DFT results

HSE06-D3(BJ)//r2SCAN+rVV10 gives tricarbonyl(trimethylenemethane)ruthenium adsorbed on a full inhibitor layer of butanethiol (bound by BuSH + F* → C4H9S* + HF; 4.2 per nm²), less one molecule per cell, on amorphous HfO<sub>2</sub> with a surface F density of 6.7 nm⁻² (1.19 nm² cell) (remark: not checked against measurements; one patch of a glass that a learned potential made; the slab has a lower form) a non-dissociative adsorption energy (negative if bound) of -0.77 eV.

rev-vdW-DF2//r2SCAN+rVV10 gives tris(cyclopentadienyl)lanthanum adsorbed on a full inhibitor layer of butanethiol (bound by BuSH → C4H9S* + ½ H2; 5.6 per nm²), less one molecule per cell, on bare TiN(100) slab (1.78 nm² cell) (remark: not checked against measurements; the reference layer relaxed to a lower form) a non-dissociative adsorption energy (negative if bound) of -0.73 eV.